Simulation summary

| Compound | Space group | System | Functional | Remark | Result |
|---|---|---|---|---|---|
| the reaction CH3CCCCH3* → CH3CCCCH2* + H* on Co/Si-terminated CoSi2(110) | - | - | optB88-vdW//rev-vdW-DF2 | the same calculation in rev-vdW-DF2 missed its lab check | reaction barrier measured from the adsorbed reactant 0.65 eV |
| the gas-phase reaction Hf(OMe)3(OiPr) → Hf(OMe)3 + OiPr | - | - | ωB97M(2)//PBE0-D3(BJ) | not checked against measurements | DH_298 (bond dissociation enthalpy) 495.4 kJ mol⁻¹ |
| hydroxylated monoclinic HfO2(-111), with 2.3 terminal OH and 2.3 bridging OH per nm² | - | reaction OH* + MeSO3H → O3SMe* + H2O (surface group's replacement), 1.31 nm² cell | ωB97M-V//r²SCAN+rVV10 | not checked against measurements | reaction energy after desorption of the gaseous product, relative to the separated reactants -1.42 eV; reaction energy at the most stable site found, from separated reactants to separated products -1.86 eV; pre-desorption reaction energy, from separated reactants to adsorbed products -2.70 eV; desorption energy of the gaseous product 1.28 eV |
| (101)-oriented alpha-cristobalite SiO2 with 4.9 Q3 Si-OH surface sites per nm² | - | band of the symmetric C-H stretch of CH3 bonded to N (2 modes per cell) at the reacting site after the step O-H* + SiMe2(NMe2)2 → O-SiMe2(NMe2)* + HNMe2, 1.6 nm² cell | r²SCAN+rVV10 | such values missed their lab check in r2SCAN+rVV10; the product may have lower forms | ν̃_harm of the band's lowest-wavenumber component 2969 1/cm; highest harmonic frequency in the band 2976 1/cm |
| bare C54 TiSi2(001) surface | - | reaction [C2H3O2]* + Ru(tmm)(CO)3 → [C2H3O2]Ru(tmm)(CO)2* + CO (Ru(tmm)(CO)3 = tricarbonyl(trimethylenemethane)ruthenium) at a full inhibitor layer of acetic acid (bound by AcOH → C2H3O2* + H*; 3.2 per nm²), less one molecule per cell,, 1.57 nm² cell, gas at 10 Pa | transition-state theory on r²SCAN+rVV10 | not checked against measurements; an unconfirmed saddle; the slab has a lower form; with estimated vibrations | log10 of the net rate per site in s⁻¹ at 150 °C, ignoring competing reactions -8.7; log10 of the net rate per site in s⁻¹ at 250 °C, ignoring competing reactions -7.5; log10 of the net rate per site in s⁻¹ at 350 °C, ignoring competing reactions -6.6 |
| diamond cubic elemental silicon | Fd-3m | substitutional N, charge +1, no free-carrier scattering, 1e20 defects/cm³ | PBEsol (partly with r²SCAN force constants) + T-matrix and Boltzmann transport | the same calculation in r2SCAN missed its lab check on dopants that give free carriers | lattice thermal conductivity κL at room temperature in the mass-only approximation for defect scattering 122 W m⁻¹ K⁻¹; lattice thermal conductivity κL at room temperature including only the force-constant perturbation of the defect 104 W m⁻¹ K⁻¹ |
| amorphous InGaZnO4 (cooled at 3 K/ps) | - | O atom (bonded to 2 In and 2 Zn; 3.64 Å from the defect) at an O vacancy holding one H (charge +1; as H on metal; the missing O was bonded to 1 Ga and 2 Zn; nearest metals Ga at 1.5 Å, Zn at 2.0 Å, Zn at 2.6 Å, Ga at 2.9 Å and Ga at 2.9 Å) | r²SCAN | not checked against measurements; a learned potential made the glass; includes a lasting rearrangement of the glass; without the cell's charged background, about 0.2 eV higher per unit of positive charge; with the core hole its sign may differ | O 1s binding energy shift in the initial-state approximation, relative to the O mean in the pristine film 0.18 eV; O 1s binding energy shift without final-state effects, relative to the same atom in the absence of the defect 0.03 eV |
| gaseous trichlorosilane (SiHCl3) | - | Si atom (bonded to H and 3 Cl), isolated molecule | RPBE ΔSCF on r²SCAN+rVV10 geometries | - | EB(Si 2p3/2) (E_vac = 0, calibrated to one experimental line) 109.32 eV; Si 2p3/2 XPS peak shift in binding energy, referenced to Si with 4 bonded H neighbours in SiH4 vapour 2.22 eV |